Compound & Symmetry & Case & Functional & Result \\
\hline
orthorhombic Ca-Cu-Al compound CaCu$_{4}$Al & No. 65 & - & r²SCAN & formation energy per atom -0.21 eV per atom \\
BaIr & P63/mmc & wavelength: 633, thickness: 10 & r2SCAN+rVV10 & minimum plasma energy over polarizations 2.06 eV; reflectance at 633 nm 48 %; localised surface plasmon Q factor (−ε$_{1}$/ε$_{2}$) for 633 nm light 0.28; L* 73; a* (+ red, − green) 6; CIELAB yellow-blue coordinate b* -3 \\
hexagonal Zr$_{3}$O$_{4}$F$_{4}$ & No. 174 & - & HSE & calculated energy gap 5.30 eV \\
trigonal Ta$_{2}$BS$_{2}$ & No. 164 & wavelength: 633, thickness: 10 & GGA-PBE & CIE 1976 a,b chroma 6; solar absorptance of a flat surface 59 %; light transmittance τ$_{v}$ for a 10-nm-thick layer 54 %; width of the photon-energy range with indefinite permittivity 1.14 eV \\
cubic Ca-Sc-Pt compound CaScPt$_{2}$ & No. 225 & - & GGA-PBEsol & atomic volume 18.5 Å3/atom \\
trigonal Nb$_{4}$TcSb (niobium technetium antimonide) & No. 156 & - & GGA-PBEsol & net magnetic moment μ 0.00 μB/atom \\
tetragonal BaSrBe$_{4}$N$_{4}$ (barium strontium beryllium nitride) & No. 97 & - & HSE & calculated E$_{g}$^dir 2.71 eV \\
C14 Laves phase ScTc2 & P63/mmc & - & GGA-PBEsol & room-temperature resistivity 75.7 μΩ cm \\
tetragonal Sc-Zr-Cd compound Sc$_{2}$Zr$_{5}$Cd$_{9}$ & No. 123 & - & r²SCAN & formation energy per atom -0.15 eV per atom \\
IrI2Cl & C2/m & - & Boltzmann equation in r2SCAN+rVV10 & r2SCAN BTE lattice thermal conductivity at 300 K, averaged over x, y and z 5.24 W/(m·K); 300 K lattice thermal conductivity (LTC) in the lowest-κ direction from r2SCAN Boltzmann transport calculations 1.05 W/(m·K); off-diagonal fraction κ$_{OD}$/κ$_{L}$ at 300 K (BTE, r2SCAN) 1 % \\
tetragonal HfMoP (hafnium molybdenum phosphide) & No. 139 & - & r²SCAN & width of the photon-energy range with indefinite permittivity 0.00 eV; CIE 1976 a,b chroma 5; L* 77; a* (+ red, − green) -3; CIELAB yellow-blue coordinate b* -4; minimum plasma energy over polarizations 4.79 eV \\
cubic Ac$_{4}$Ge$_{3}$ (actinium germanide) & No. 220 & - & r²SCAN & B$_{0}$ 44 GPa \\
tetragonal Li$_{2}$BeSiS$_{4}$ & No. 82 & - & r²SCAN & theoretical density 2.09 g cm⁻³; energy relative to the most stable decomposition products -12 meV/atom; cohesive energy (E$_{coh}$) 4.15 eV per atom \\
Heusler LaAg$_{2}$In & - & compare: mixture & LDA against the same mixture & LDA decomposition energy (compound minus competing-phase mixture) 14 meV/atom \\
cubic Ca-Lu-Pd compound CaLuPd$_{2}$ & No. 225 & - & r²SCAN & ρ$_{ph}$(300 K) along the best-conducting direction (r2SCAN) 7.17 μΩ cm; ρ$_{max}$/ρ$_{min}$ over crystal directions in r2SCAN 1; phonon-limited resistivity at 77 K from the Ziman formula (r2SCAN) 1.54 μΩ cm; r2SCAN phonon-limited TCR at 300 K 0.343 % per K; electron transport lifetime τ$_{tr}$ at 300 K (Drude model, r2SCAN) 17.3 fs; intraband plasma energy at the r2SCAN level 6.28 eV \\
monoclinic SbTeI & No. 12 & - & r²SCAN & effective hole mass m$_{h}$* along the direction of largest mass 1.19 m_0; energy separation between the highest and second-highest valence bands at the VBM k-point 0.55 eV; smallest vertical gap to the next band up among states near the conduction band edge 0.73 eV; smallest energy separation to the next band among states near the valence band maximum 0.21 eV \\